Calculated properties

HSE06 gives N at the O position paired with a missing Mg atom (N_O–v_Mg) in MgO in Fm-3m, No. 225 (most stable geometry for each charge state) (remark: the supercell may bias an open shell's anisotropy; not checked against measurements) an algebraically smallest eigenvalue of Pij, the elastic dipole tensor, in the -2 charge state with EF at the valence-band edge (positive if the crystal expands) of 6.3 eV, an intermediate principal value of the force dipole tensor (elastic dipole, positive for dilation of the crystal) in the -2 charge state, EF at the valence band top of 8.4 eV and an elastic dipole tensor, max. principal value (q = -2, EF at VBM, > 0 for expansion) of 8.4 eV.
r2SCAN predicts that Al at the B position paired with a missing B atom (Al_B–v_B) in cubic BN (in the lowest-lying minimum on its diffusion path) (remark: a rival form or path lies close; not checked against measurements) has an algebraically smallest eigenvalue of Pij, the elastic dipole tensor, in the -3 charge state with EF at the valence-band edge (positive if the crystal expands) of 20.7 eV, an intermediate principal value of the force dipole tensor (elastic dipole, positive for dilation of the crystal) in the -3 charge state, EF at the valence band top of 31.2 eV and an elastic dipole tensor, max. principal value (q = -3, EF at VBM, > 0 for expansion) of 35.4 eV.